First-principles data

Mg at the Σ7 symmetric tilt GB with (321) boundary plane and [$\bar{1}$11] rotation axis in fcc Rh, one solute atom per 0.81 nm² by r2SCAN (remark: not checked against measurements; the host has moments that may be an artifact) => free-surface segregation energy from a substitutional site in bulk Rh (negative if bound) (solute left where the cleavage finds it) -0.40 eV